Simulation summary

We ran hybrid DFT (HSE06) on a film, in (100) orientation, of Cd2HgTe3 (~14 Å slab cut parallel to {11-20} of the hexagonal parent structure, with S occupying the outermost Te sites) and found that its calculated energy gap is 1.61 eV. We ran r²SCAN+SOC on Ba2SrPd (Immm) and found that its calculated energy gap is 0.00 eV. We ran hybrid DFT (HSE06) on BaSr2Mn2Si4O14 (C2) and found that its calculated energy gap is 3.53 eV. When a (100)-oriented BeCdSe2 surface (Pna21) (slab thickness = 16.8 Å) is calculated with HISS, the calculated energy gap is 3.28 eV.